When a Zn atom (bonded to 4 O at 1.93 to 2.04 Å) in a-InGaZnO$_{4}$ (low density, 4.75 g/cc) (no defects, quench #4) is calculated with LAK on r²SCAN geometries (remark: such values missed their lab check; a learned potential made the glass), the C_Q (e²qQ/h) of ⁶⁷Zn is 47.4 MHz.
We ran PBEsol on a single Ir adatom at a close-packed step of Cu(100) (remark: the same calculation in r2SCAN+rVV10 missed its lab check on metal adatoms; the adatom is metastable, as it's lower once it enters or rearranges the surface) and found that its ΔE$_{ads}$ at the bottom of the step, from the free atom (negative for exothermic adsorption) is -6.417 eV.
We ran transition-state theory on HSE06-D3(BJ)//r²SCAN+rVV10 on the etch step (*O)3SiF + Cl2(g) → (*O)2SiClF + *OCl (Cl2 breaking the Si-O back bond) on amorphous SiO$_{2}$ surface bearing 4.1 OH per square nanometer (central Si with r(Si–F) = 1.58 Å and r(Si–O) = 1.60, 1.61, 1.63 Å before reaction, scissile bond 1.63 Å, A$_{cell}$ = 1.45 nm²) (remark: r2SCAN+rVV10 missed its lab check on barriers; a lower path may exist; one patch of a glass that a learned potential made; one site of one small amorphous model; the reference surface relaxed to a lower form; the surface is metastable, as it has a lower form) and found that its log10 of the reaction rate per free site in s⁻¹ from the gas phase at 1 Torr and 25 °C is -49.6, its log10 of the reaction rate per free site in s⁻¹ from the gas phase at 1 Torr and 250 °C is -27.2, its log10 of the reaction rate per free site in s⁻¹ from the gas phase at 1 Torr and 600 °C is -15.1, its log10 k (k in s⁻¹, reaction from the adsorbed state, 25 °C) is -46.6, its log10 k (k in s⁻¹, reaction from the adsorbed state, 250 °C) is -21.4 and its log10 k (k in s⁻¹, reaction from the adsorbed state, 600 °C) is -8.0.
We ran scalar-relativistic r²SCAN on a neutral F atom interacting with a neutral Lu atom in vacuum (lowest-energy electronic state found) and found that its HOMO energy at 0.2 Å is -5.93 eV, its HOMO energy at 0.25 Å is -5.47 eV, its HOMO energy at 0.3 Å is -4.07 eV, its HOMO energy at 0.35 Å is -2.66 eV, its HOMO energy at 0.4 Å is -3.83 eV and its HOMO energy at 0.45 Å is -5.09 eV.
When a free-standing [110] NW (diameter 0.48 nm) of Ag (space group Fm$\bar{3}$m) (3-atom repeat unit) is calculated with PBEsol on rescaled r²SCAN geometries, the density of states at the Fermi level is 0.540 states/(eV atom).
When dissociative attachment of an electron to an isolated Ge(CF$_{3}$) molecule yielding CF$_{3}$⁻ and atomic Ge is calculated with CCSD(T)//ωB97X-D3(BJ) (remark: not checked against measurements; an atom's spin-orbit lowering may be too small), the 0 K thermochemical limit for the reaction is 0.79 eV.
When Na adsorbed on a freestanding phosphorene monolayer is calculated with r²SCAN+rVV10 (remark: depends on the cell's size; such values missed their lab check), the (+/0) CTL above the VBM is 0.57 eV, the (+/0) CTL below the CBM is 0.46 eV and the vacuum-referenced (+1/0) charge transition level is -4.63 eV.
When chlorine incorporated in place of oxygen in an amorphous In-Ga-O network (In-to-Ga ratio of 1 to 1) (on a host O site, original nearest neighbours Ga (1.98 Å), Ga (2.04 Å), In (2.16 Å) and In (2.54 Å)) is calculated with r2SCAN (remark: a learned potential made the glass; not checked against measurements; one site in one model; in a larger cell the conduction band may take its electrons), the (+/−) CTL below the CBM is -1.29 eV.